Simulation summary

At the r2SCAN+rVV10 level, YLa$_3$P$_4$ (P2/c, No. 13) (remark: metallic, and in good metals electrons carry most of the heat) shows a Pugh's ductility index (B/G) of 1.57, a longitudinal speed of sound of 5.49 km s⁻¹, a transverse elastic wave velocity v$_t$ of 3.22 km s⁻¹, a mean sound velocity v$_m$ of 3.57 km s⁻¹, a θ$_D$ of 357 K and a minimum lattice contribution to the thermal conductivity of 0.75 W/mK.
At the r²SCAN level, BiCuW2O8 (P-1) shows a Pugh's ductility index (B/G) of 2.00, a longitudinal speed of sound of 4.35 km s⁻¹, a transverse elastic wave velocity v$_t$ of 2.38 km s⁻¹, a mean sound velocity v$_m$ of 2.66 km s⁻¹, a θ$_D$ of 334 K and a minimum lattice contribution to the thermal conductivity of 0.90 W/mK.
According to r²SCAN, Li$_5$NI$_2$ (Immm, No. 71) has a Pugh's ductility index (B/G) of 1.68, a longitudinal speed of sound of 3.77 km s⁻¹, a transverse elastic wave velocity v$_t$ of 2.17 km s⁻¹, a mean sound velocity v$_m$ of 2.41 km s⁻¹, a θ$_D$ of 263 K and a minimum lattice contribution to the thermal conductivity of 0.60 W/mK.
At the r2SCAN+U level, VBiO$_3$ (P2$_1$/c, No. 14) shows a Pugh's ductility index (B/G) of 2.49, a longitudinal speed of sound of 5.68 km s⁻¹, a transverse elastic wave velocity v$_t$ of 2.91 km s⁻¹, a mean sound velocity v$_m$ of 3.26 km s⁻¹, a θ$_D$ of 423 K and a minimum lattice contribution to the thermal conductivity of 1.2 W/mK.
According to r²SCAN, Co$_3$Y$_4$Ge$_8$ (Pmm2, No. 25) (remark: metallic, and in good metals electrons carry most of the heat) has a Pugh's ductility index (B/G) of 2.02, a longitudinal speed of sound of 4.99 km s⁻¹, a transverse elastic wave velocity v$_t$ of 2.73 km s⁻¹, a mean sound velocity v$_m$ of 3.04 km s⁻¹, a θ$_D$ of 344 K and a minimum lattice contribution to the thermal conductivity of 0.84 W/mK.
At the r²SCAN level, Ag$_4$Mg$_2$ScY (R$\bar{3}$m, No. 166) (remark: metallic, and in good metals electrons carry most of the heat) shows a Pugh's ductility index (B/G) of 2.92, a longitudinal speed of sound of 4.15 km s⁻¹, a transverse elastic wave velocity v$_t$ of 2.01 km s⁻¹, a mean sound velocity v$_m$ of 2.26 km s⁻¹, a θ$_D$ of 248 K and a minimum lattice contribution to the thermal conductivity of 0.62 W/mK.
At the r²SCAN level, VTa$_3$C$_2$As$_2$ (P3m1, No. 156) (remark: metallic, and in good metals electrons carry most of the heat) shows a Pugh's ductility index (B/G) of 1.66, a longitudinal speed of sound of 5.88 km s⁻¹, a transverse elastic wave velocity v$_t$ of 3.40 km s⁻¹, a mean sound velocity v$_m$ of 3.78 km s⁻¹, a θ$_D$ of 471 K and a minimum lattice contribution to the thermal conductivity of 1.2 W/mK.
At the r²SCAN level, GaPd$_3$La$_4$ (Pmm2, No. 25) (remark: metallic, and in good metals electrons carry most of the heat) shows a Pugh's ductility index (B/G) of 3.87, a longitudinal speed of sound of 3.37 km s⁻¹, a transverse elastic wave velocity v$_t$ of 1.48 km s⁻¹, a mean sound velocity v$_m$ of 1.67 km s⁻¹, a θ$_D$ of 167 K and a minimum lattice contribution to the thermal conductivity of 0.40 W/mK.
At the r²SCAN level, YRhSn2 (Cmcm) (remark: metallic, and in good metals electrons carry most of the heat) shows a Pugh's ductility index (B/G) of 2.59, a longitudinal speed of sound of 4.29 km s⁻¹, a transverse elastic wave velocity v$_t$ of 2.17 km s⁻¹, a mean sound velocity v$_m$ of 2.43 km s⁻¹, a θ$_D$ of 259 K and a minimum lattice contribution to the thermal conductivity of 0.62 W/mK.
According to r²SCAN, ZrF$_4$ (P4$_2$/m, No. 84) has a Pugh's ductility index (B/G) of 1.82, a longitudinal speed of sound of 6.34 km s⁻¹, a transverse elastic wave velocity v$_t$ of 3.57 km s⁻¹, a mean sound velocity v$_m$ of 3.97 km s⁻¹, a θ$_D$ of 515 K and a minimum lattice contribution to the thermal conductivity of 1.4 W/mK.
According to r²SCAN, InRh$_3$La$_2$Ge$_4$ (P$\bar{4}$m2, No. 115) (remark: metallic, and in good metals electrons carry most of the heat) has a Pugh's ductility index (B/G) of 3.22, a longitudinal speed of sound of 4.50 km s⁻¹, a transverse elastic wave velocity v$_t$ of 2.11 km s⁻¹, a mean sound velocity v$_m$ of 2.37 km s⁻¹, a θ$_D$ of 262 K and a minimum lattice contribution to the thermal conductivity of 0.66 W/mK.
According to r²SCAN, ZnBi$_2$F$_8$ (C2/m, No. 12) has a Pugh's ductility index (B/G) of 2.90, a longitudinal speed of sound of 3.92 km s⁻¹, a transverse elastic wave velocity v$_t$ of 1.90 km s⁻¹, a mean sound velocity v$_m$ of 2.14 km s⁻¹, a θ$_D$ of 262 K and a minimum lattice contribution to the thermal conductivity of 0.72 W/mK.
According to r2SCAN+rVV10, C$_{12}$H$_{12}$CdCl$_2$N$_2$O$_2$ (P$\bar{1}$, No. 2) has a Pugh's ductility index (B/G) of 1.81, a longitudinal speed of sound of 4.26 km s⁻¹, a transverse elastic wave velocity v$_t$ of 2.40 km s⁻¹, a mean sound velocity v$_m$ of 2.67 km s⁻¹, a θ$_D$ of 375 K and a minimum lattice contribution to the thermal conductivity of 1.1 W/mK.
At the r2SCAN+U level, Fe$_3$CoBi$_4$O$_{12}$ (P1, No. 1) shows a Pugh's ductility index (B/G) of 2.46, a longitudinal speed of sound of 4.53 km s⁻¹, a transverse elastic wave velocity v$_t$ of 2.32 km s⁻¹, a mean sound velocity v$_m$ of 2.60 km s⁻¹, a θ$_D$ of 334 K and a minimum lattice contribution to the thermal conductivity of 0.95 W/mK.
According to r2SCAN+rVV10, Tl3Mg2UTe6 (C2/m) has a Pugh's ductility index (B/G) of 2.05, a longitudinal speed of sound of 2.86 km s⁻¹, a transverse elastic wave velocity v$_t$ of 1.56 km s⁻¹, a mean sound velocity v$_m$ of 1.74 km s⁻¹, a θ$_D$ of 163 K and a minimum lattice contribution to the thermal conductivity of 0.33 W/mK.
At the r²SCAN level, Ag$_6$MgY$_5$ (Immm, No. 71) (remark: metallic, and in good metals electrons carry most of the heat) shows a Pugh's ductility index (B/G) of 2.68, a longitudinal speed of sound of 3.89 km s⁻¹, a transverse elastic wave velocity v$_t$ of 1.94 km s⁻¹, a mean sound velocity v$_m$ of 2.18 km s⁻¹, a θ$_D$ of 228 K and a minimum lattice contribution to the thermal conductivity of 0.53 W/mK.